Calculated properties

1. NiSi₂ [Fm3̄m, no. 225], Cu_Ni: r2SCAN meta-GGA Bader charge of Cu -0.65 e, magnetic moment of Cu 0 μB, relaxation volume 5.3 Å³, shortest Cu-Si distance 2.38 Å
2. N₂OSi₂ [Cmc2₁, no. 36], V_Si-V_O complex, charge-state-specific ground-state geometry: HSE06 hybrid DFT (remark: the spin is unsure; not checked against measurements) relaxation volume (charge 0) 3.0 Å³
3. reactant complex of the gas-phase abstraction MoHCp(CO)3 + CH3 → MoCp(CO)3 + CH4, spin multiplicity 2: ωB97X-D3(BJ) entropy at 298 K and 1 bar relative to the separated reactants -92.5 J/(mol K), total Hirshfeld charge on the first reactant's atoms -0.01 e, net spin population on the first reactant's atoms 0.03
4. hafnon (HfO₄Si), V_O-B_Si complex, charge 0, spin 1/2, about Cs symmetry, nucleus: O with 1 B at 1.39 Å and 2 Hf at 2.25 Å, 4.42 Å from the atom with the most spin: HSE06 hybrid DFT net p spin on the atom (in its PAW sphere) 0.012 electrons
5. a shorted capacitor of wurtzite Al0.75Y0.25N (0001) between Ta-ended TaC(111) electrodes, 8 cation planes thick, ordered alloy with zigzag chains of the rarer cation, rock-salt TaC strained to fit the film, abrupt single-domain model, at the interface that the polarization points toward: r2SCAN+rVV10 (remark: not checked against measurements; the electrode is strained by up to 6.2%) distance from the film's outermost cations to the electrode's first plane 2.42 Å, buckling of the electrode's first plane 0.16 Å, Bader charge of the nearer half of the electrode 0.70 e/nm², mean Bader charge of the film's outermost N -2.28 e, greatest height of the film's N beyond its outermost cations -0.01 Å
6. NTi₂ [P4₂/mnm, no. 136], Re diffusing by the vacancy mechanism, Ti-site substitutional–vacancy pair, vacancy also on the Ti site: r2SCAN meta-GGA (remark: not checked against measurements; activation energies built on it missed their lab check) migration barrier (in all three dimensions) 3.64 eV, top of the highest hop in which the guest moves (above the lowest guest-vacancy pair) 3.64 eV
7. wurtzite GaN [P6₃mc, no. 186], S_N-Mn_Ga complex, N↑ − N↓ equivalent to 4 μB at q = +1 and 5 μB at q = 0, higher-lying local minimum at q = +1: DD-r2SCAN (remark: such values missed their lab check) emission width at 0 K (electron capture at charge +1) 0.48 eV
8. α-cristobalite SiO2(101) with 4.9 single silanols per nm², reaction La-O-H* + AlMe3 → La-O-AlMe2* + CH4 (next cycle's ligand exchange; following O-H* + LaCp3 → O-La(C5H5)2* + CpH and then O-La(C5H5)2* + H2O → O-La(C5H5)(OH)* + CpH and then O-La(C5H5)(OH)* + H2O → O-La(OH)2* + CpH; the grafted La is bonded to two O and two OH of the surface), 1.63 nm² cell: r2SCAN+rVV10 (remark: not checked against measurements; the starting surface has a lower form) adsorption energy before reaction (negative if bound) -2.09 eV, reaction energy (from the separated reactants to the separated products) -1.93 eV, reaction energy (from the separated reactants to the separated products, at the best site found) -2.17 eV, reaction energy (from the separated reactants to the adsorbed products, before desorption) -2.06 eV, desorption energy of the gaseous product 0.12 eV
9. a-In–Ga–Zn–O with cation ratio In:Ga:Zn = 2:1:2, O atom (bonded to 2 In and 1 Ga at 1.86 to 2.10 Å), defect-free quenched configuration #7: r2SCAN with semicore states (remark: such values missed their lab check; a learned potential made the glass) quadrupole coupling C_Q of ¹⁷O 6.05 MHz
10. Zn_3 on clean MgO(100), lowest-energy flat-lying configuration: r2SCAN+rVV10 shortest Zn-Zn distance within the cluster 2.62 Å, shortest distance to a surface O atom 2.31 Å, net Bader charge on the cluster -0.11 e, net Hirshfeld spin moment on the cluster 0.0 μB, adhesion energy against the free cluster frozen in this shape (positive if bound) 1.00 eV
11. ruthenium acetylacetonate Ru(acac)3 on ruthenium (0001) precovered with zinc at 15.7 atoms/nm², 1.59 nm² cell, acac: acetylacetonate: RPBE//rev-vdW-DF2 (remark: the same calculation in rev-vdW-DF2 missed its lab check on clean surfaces) adsorption energy (negative if bound) 0.29 eV
12. alpha-Al2O3 [R-3c], Sc on Al's site, charge +1, spin 1/2, about C1 symmetry, nucleus: O with 3 Al at 1.86 to 2.01 Å, with the most spin: PBEsol on HSE06 geometries isotropic ¹⁷O hyperfine coupling a -23.6 MHz, axial ¹⁷O hyperfine coupling b (A∥ = a + 2b) -65.7 MHz, quadrupole coupling eQVzz/h of ¹⁷O -6.44 MHz, net spin on the atom (in its Voronoi cell) 0.420 electrons
13. one additional Cl atom incorporated in an amorphous W₆₄B₂₀N₁₆ matrix, mean of per-cell values, not corrected for tunneling: r2SCAN + harmonic transition-state theory (remark: not checked against measurements; a most stable site has a host atom moved to another place, and a lower one may have been missed; an unconverged hop may be higher; mostly host atoms move at a saddle, so the prefactor is poor; leaves out a cell with no converged saddle; for H in metallic glasses such barriers are mostly above the measured ones; a learned potential made the glass; may be off by several orders of magnitude) log10 of the diffusivity in m²/s (25 °C) -84.8, log10 of the diffusivity in m²/s (100 °C) -69.2, log10 of the diffusivity in m²/s (400 °C) -41.6
14. clean Si(111)(2×2), adatom–rest-atom model, O atom (in C5H7O2; bonded to C, and to Si of the surface; one of 2 alike) of reacted acetylacetone (enol) (split into C5H7O2 (on Si) and H (on Si)), areal coverage of 0.65 per square nanometer: r2SCAN ΔSCF on r2SCAN+rVV10 geometries (remark: not checked against measurements; the real surface's full reconstruction is left out; other products may be lower) initial-state part of the O 1s shift (relative to O bonded to C in gaseous Hacac) 2.68 eV
15. gas-phase dissociation YCl2(OSiMe3) → YCl(OSiMe3) + Cl: CCSD(T)//ωB97X-D3(BJ) (remark: not checked against measurements) bond dissociation energy at 0 K 5.30 eV
16. polar orthorhombic (Pca21) Hf0.5Zr0.5O2 with Tm on 12.5% of the cation sites and compensating vacancies on 3.12% of the O sites, stress-free, one quasi-random Hf14Zr14Tm4O62 cell, single domain, axis 1 the long one and 3 along the polarization as counted from fluorite: r2SCAN meta-GGA (remark: not checked against measurements) piezoelectric constant d31 1.5 pm/V, piezoelectric constant d32 -3.2 pm/V, piezoelectric constant d15 3.0 pm/V, piezoelectric constant d24 9.8 pm/V
17. Pt2Al3 [P-3m1], free-standing 0.44 nm diameter [0001] nanowire, 5 atoms per repeat, as Al3Pt2: r2SCAN meta-GGA (remark: not checked against measurements) excess energy over the bulk crystal (0 K) 1.587 eV/atom, excess energy per nominal surface area (0 K) 1.76 J/m²
18. MoI4 adsorbed on Mo(110) precovered with 14.3 Al per nm², 1.12 nm² cell: r2SCAN+rVV10//rev-vdW-DF2 (remark: the same calculation in rev-vdW-DF2 missed its lab check on clean surfaces) adsorption energy (negative if bound) -4.57 eV
19. gas-phase ligand exchange AlH(CH3)2 + Si(CH3)3(N(CH3)2) → Al(N(CH3)2)(CH3)2 + SiH(CH3)3: transition-state theory with Eckart tunneling on PW6B95-D3(BJ)//ωB97X-D3(BJ) (remark: not checked against measurements; overstated, as the saddle lies below the reactants) log10 of the rate constant in cm³ molecule⁻¹ s⁻¹ (100 °C, high-pressure limit) -14.8, log10 of the rate constant in cm³ molecule⁻¹ s⁻¹ (200 °C, high-pressure limit) -15.2, log10 of the rate constant in cm³ molecule⁻¹ s⁻¹ (300 °C, high-pressure limit) -15.4, log10 of the rate constant in cm³ molecule⁻¹ s⁻¹ (400 °C, high-pressure limit) -15.5
20. pristine W(110) slab, band of the Mo-F stretch of F bonded to Mo and W (mixed with the W-F stretch of F bonded to Mo and W; 2 modes per cell) at the reacting site after the step MoF6 → MoF5* + F*, lateral cell size 1.1 nm²: rev-vdW-DF2 (remark: not checked against measurements; the product may have lower forms) infrared intensity (per cell, field normal to the surface) 5.0 km/mol
21. CuAu-type As₂GaIn, V_As-Te_As complex, alternating In and Ga (001) planes (real alloy largely random), charge state 0: r2SCAN meta-GGA (remark: such values missed their lab check, which had only other elements; one k-point can split like atoms by about 0.3 eV) initial-state In 3d binding-energy shift from the perfect crystal (one atom 1.1 Å from the defect's centre) 0.28 eV, initial-state In 3d binding-energy shift from the perfect crystal (one atom 2.9 Å from the defect's centre) 0.01 eV, initial-state Ga 2p binding-energy shift from the perfect crystal (one atom 3.7 Å from the defect's centre) -0.48 eV, initial-state Ga 2p binding-energy shift from the perfect crystal (one atom 3.8 Å from the defect's centre) 0.50 eV, initial-state In 3d binding-energy shift from the perfect crystal (one atom 4.0 Å from the defect's centre) 0.21 eV, initial-state Ga 2p binding-energy shift from the perfect crystal (one atom 4.0 Å from the defect's centre) 0.08 eV
22. MgSe₂Zn [P4̄m2, no. 115], Arᵢ, ordered alloy, chemical potentials referenced to the elemental phases: r2SCAN+rVV10 with HSE06 band edges (remark: a lower state may be missing; not checked against measurements) formation energy with Fermi level in mid gap 2.95 eV, most stable charge with Fermi level in mid gap 0.00 e
23. aqueous [Mn(C₂H₅O₇P₂)(OH)(H₂O)₃]⁻ ion, octahedral, quintet, ligand bound by 2 phosphoryl O, protonated at alcohol O and phosphoryl O; ligand, in any protonation state: 1-hydroxyethane-1,1-diphosphonate: B3LYP-D4/C-PCM with no outer waters highest harmonic wavenumber 3815 cm-1
24. h-BN, Hᵢ-O_N complex, at the measured lattice, charge 0, Cs symmetry, local vibrational mode: the only one, mainly a stretch of B-H: r2SCAN meta-GGA share of the mode's kinetic energy (on the defect's H) 0.93, share of the mode's kinetic energy (on a B 1.19 Å from the defect's H) 0.07, angle of the motion from the c axis (for the defect's H) 17 degrees